{"formula": "tetragonal LaCa10Li", "sg": "P4/mmm, no. 123", "xc": "DFT-r2SCAN", "net magnetization [μB per atom]": 0.12}